Simulation summary

Compound & Space group & System & Functional & Remark & Result \\
\hline
Ta & Im-3m & Os on Ta's site at the coherent twin boundary on (112), after sliding sideways from the ideal structure & DFT-r2SCAN & not checked against measurements & E_seg at the site nearest the fault plane, negative for binding 0.333 eV; E_seg at the most stable site near the fault, negative for binding 0.116 eV \\
Si (silicon) & #227 & substitutional As on the Si site at the (111) intrinsic stacking fault, net charge +1 e & PBEsol on rescaled r²SCAN geometries (VASP) & not checked against measurements; may be wrong, to judge by measurements & E_seg at the site nearest the fault plane, negative for binding 0.002 eV; E_seg at the most stable site near the fault, negative for binding -0.006 eV \\
GaAs (gallium arsenide) & #216 & Sb substituting for As at an extrinsic stacking fault (ESF) on (111), net charge 0 e & PBEsol on rescaled r²SCAN geometries (VASP) & not checked against measurements & E_seg at the site nearest the fault plane, negative for binding -0.009 eV; E_seg at the most stable site near the fault, negative for binding -0.015 eV \\
Ru & Fm-3m & Be on Ru's site at the coherent twin boundary on (111) & PBEsol on r²SCAN geometries & not checked against measurements; the reference site may not be converged & E_seg at the site nearest the fault plane, negative for binding -0.061 eV; E_seg at the most stable site near the fault, negative for binding -0.078 eV \\
B substituting for one Mo atom at a depth of 1.1 Å in Si-terminated tetragonal MoSi2(112) & - & off-site relaxation of B & BEEF-vdW on rescaled rev-vdW-DF2 geometries & the same calculation in rev-vdW-DF2 missed its lab check on pure metals; metastable, as a structure with a displaced host atom lies lower; reference state: metastable, as the impurity lies lower away from the site & impurity segregation energy, E(this site) − E(same site type 5.0 Å deep) -1.22 eV \\
GaSb (gallium antimonide) & #216 & substitutional Zr on the Ga site at the (111) intrinsic stacking fault, net charge +1 e & HSE06 on r²SCAN geometries & not checked against measurements & dopant segregation energy at the site closest to the fault plane, taken from the side of the polar fault with the lower dopant energy, negative values meaning segregation is favored -0.147 eV \\
SiC (silicon carbide) & #186 & interstitial copper at the (0001) quadruple Shockley stacking fault, (4,4) in Zhdanov notation,, 4H stacking, Zhdanov indices ordered towards the Si face, total charge +1 e & HSE06 on r²SCAN geometries (VASP) & not checked against measurements; uncertain by about 0.01 eV from the potential step across the fault & energy of segregation from the guest's lower-energy side of the polar fault to its preferred site within or next to the fault (negative when bound) 0.051 eV \\
ZnSe (zinc selenide) & #216 & substitutional Mn on the Zn site at the (111) intrinsic stacking fault, net charge 0 e & PBEsol on r²SCAN geometries & not checked against measurements & E_seg at the site nearest the fault plane, negative for binding -0.015 eV \\
one Mo atom filling a single Sc vacancy in the top atomic layer of the Sc-terminated (010) facet of ScSi & - & axes c < a < b & RPBE on rescaled rev-vdW-DF2 geometries & the same calculation in rev-vdW-DF2 missed its lab check on pure metals; reference state: run without spin, though it may be magnetic & impurity segregation energy, E(this site) − E(same site type 4.8 Å deep) 0.24 eV \\
Mo & Im-3m & Ru on Mo's site at the coherent twin boundary on (112) & PBEsol on r²SCAN geometries & not checked against measurements & E_seg at the site nearest the fault plane, negative for binding -0.392 eV; E_seg at the most stable site near the fault, negative for binding -0.438 eV \\
Cu & Fm-3m & Bi on Cu's site at the top of the slip by 1/6[11-2] on (111) & RPBE on r²SCAN geometries & not checked against measurements & E_seg at the site nearest the fault plane, negative for binding -0.193 eV \\
Al (aluminum) & #225 & substitutional Mg on the Al site at the (111) intrinsic stacking fault & r²SCAN (VASP) & not checked against measurements & E_seg at the site nearest the fault plane, negative for binding -0.034 eV \\